Calculated properties

nitrogen vacancy near the Si<sub>4</sub>O<sub>5</sub>N<sub>2</sub>/Si(001) interface, 0.1 Å from interface 2 in a-Si<sub>4</sub>O<sub>5</sub>N<sub>2</sub>, coordinated by 3 Si; DFT (r2SCAN) (remark: one site in one model; a metastable level in HSE06; the defect moves or rebonds away from this site; the same calculation in HSE06 missed its lab check); transition level above valence band of Si (+1/0): 0.76 eV
SiHCl<sub>2</sub>* dissociation to SiCl<sub>2</sub>* + H* on Si-terminated PtSi(011) (cell axes ordered b < a < c); rev-vdW-DF2 (remark: this method missed its lab check); activation barrier from the adsorbed reactant: 0.51 eV
heavily gallium-doped 4H-SiC (P6_3mc) with 1.56% silicon-site substitution (7.6×10²⁰ cm⁻³), periodic supercell, dopant charge state q = 0, h site next to 4 C, undoped r2SCAN cell parameters, site point group 3m, SOC not included; TASK on r2SCAN geometries (remark: the same calculation in HSE06 missed its lab check; another form is close in energy, and other methods may prefer it); optical effective mass (undoped host with as many holes in rigid bands): 1.05 m_e; unscreened plasma energy (undoped host with as many holes in rigid bands): 0.999 eV
a single Rh adatom at an A step (with a square microfacet), with Ru in every second site of its edge, of Rh(111); RPBE (remark: the same calculation in r2SCAN+rVV10 missed its lab check on barriers; the slab's magnetism may be an artefact; the added element's arrangement is assumed); hopping barrier on the upper terrace: 0.240 eV; hopping barrier along the step's foot: 0.828 eV; barrier for descending the step by a hop, from its upper edge: 0.464 eV; Ehrlich-Schwoebel barrier by a hop (descent saddle less terrace saddle): 0.007 eV; barrier for descending the step by exchange, from its upper edge: 0.409 eV; Ehrlich-Schwoebel barrier by exchange (descent saddle less terrace saddle): -0.048 eV